| crystal | space group | case | functional | remark | work function [eV] |
|---|---|---|---|---|---|
| tetragonal intermetallic Sc₄TiIr₅ | P4/mmm, #123 | (110) surface, 4.4 Å thick film | r²SCAN+SOC | - | 4.01 |
| monoclinic intermetallic La₃RuSn | P2₁/m, #11 | (010) surface, 10.9 Å thick film | r²SCAN | - | 2.03 |
| L1₂-ordered Pd₃Ag | - | (111) surface, 11.3 Å thick film | GGA-PBEsol | - | 5.22 |
| CaY2As2 | P4/mbm | (100) surface, 11.6 Å film | vdW-DF-cx | - | 3.05 |
| B19 TiPd | - | (100) surface, 6.8 Å thick film | r²SCAN | doubtful | 4.03 |
| Ru2PtCuAl2 | P4/mmm | (110) surface, 8.5 Å film | vdW-DF-cx | - | 4.77 |
| hexagonal In₃Ga₄Ge₂ (indium gallium germanide) | P6̄2m, #189 | (101̄0) surface, 12.5 Å thick film | SG4 | - | 3.89 |
| ScRh3 | Pm-3m | (311) surface, 3.5 Å film | HSE | - | 3.89 |